## hexagonal La2O3 in P-3m1, interstitial O, charge -1, spin 1/2, about C2h symmetry, nucleus: La with 8 O at 2.39 to 2.83 Å, 2.69 Å from the atom with the most spin, mean of 2 alike
PBEsol on HSE06 geometries results
remark: this charge is never the stable one; the isotropic part lacks core polarization
isotropic ¹³⁹La hyperfine coupling a: -17.3 MHz
axial ¹³⁹La hyperfine coupling b (A∥ = a + 2b): 2.61 MHz